Calculated properties

Q: What does ωB97M-V//r²SCAN+rVV10 give for EtI adsorbed on α-cristobalite SiO2(101) with 4.9 single silanols per nm² (molecular adsorption, coverage 0.61 nm⁻²) (remark: the same calculation in r2SCAN+rVV10 missed its lab check)?
A: The adsorption energy, negative when adsorption is favourable is -0.51 eV.